crystal, symmetry, method, inverse range of the screening [Å⁻¹]
CdZnS2, I-42d, a fit to the RPA's screening (on r2SCAN's bands), 1.25
Sr₃Ga₂P₄, No. 58, a fit to the RPA's screening (on r2SCAN's bands), 1.20
NaPbBiCl6, P-6, a fit to the RPA's screening (on r2SCAN's bands), 1.25
RbCd₂Zn₂Sb₃, No. 194, a fit to the RPA's screening (on r2SCAN's bands), 1.13